{"formula": "pristine Ru(0001)", "case": "reaction RuO4 → RuO3* + O* at a full inhibitor layer of butyl(dimethylamino)dimethylsilane (bound by SiMe2(nBu)(NMe2) → SiC8H20N* + ½ H2; 1.9 per nm²), less one molecule per cell,, lateral cell area: 1.57 nm²", "xc": "r2SCAN+rVV10", "remark": "not checked against measurements; an unconfirmed saddle", "transition-state level, with the zero of energy at the separated reactants [eV]": -5.40, "ΔE‡ shift of the TS level by the inhibitor (inhibited − uninhibited, best site on each) [eV]": -0.13}
{"formula": "a-Al2O3 (7.2 OH/nm²)", "case": "reaction [C4H9O3P]H* + MoOCl4 → [C4H9O3P]MoOCl3* + HCl at a full inhibitor layer of butylphosphonic acid (bound by BuPO3H2 + OH* → PC4H10O3* + H2O; 5.4 per nm²), lateral cell area: 1.11 nm²", "xc": "rev-vdW-DF2//r2SCAN+rVV10", "remark": "not checked against measurements; from a constrained structure, not a true saddle; one patch of a glass that a learned potential made; the reference layer relaxed to a lower form; the slab has a lower form; the true top may be higher", "transition-state level, with the zero of energy at the separated reactants [eV]": 0.96, "surface reaction barrier starting from the adsorbed state [eV]": 1.40}